DFT results

HSE06 on r²SCAN geometries run on amorphous InGaZnO4 (cooled at 270 K/ps), Ga atom (bonded to 4 O; 3.52 Å from the defect) at an O vacancy holding one H (charge +1; as H on metal; the missing O was bonded to 1 In and 2 Ga; nearest metals Ga at 1.8 Å, Ga at 2.0 Å, In at 2.5 Å, In at 3.2 Å and Zn at 3.2 Å) (remark: such values missed their lab check; a learned potential made the glass; includes a lasting rearrangement of the glass; the sign means little, as η is near 1) finished: quadrupole coupling C_Q of ⁷¹Ga = 6.5 MHz
HSE06 on r²SCAN geometries run on amorphous Ga₂O₃ (a-Ga₂O₃), Ga atom (bonded to 5 O; to 4 O without the defect; 3.47 Å from the defect) at an O vacancy (charge +2; the missing O was bonded to 3 Ga; nearest metals Ga at 2.4 Å, Ga at 2.5 Å, Ga at 2.6 Å, Ga at 3.5 Å and Ga at 3.5 Å) (remark: such values missed their lab check; a learned potential made the glass; includes a lasting rearrangement of the glass) finished: quadrupole coupling C_Q of ⁷¹Ga = -37.1 MHz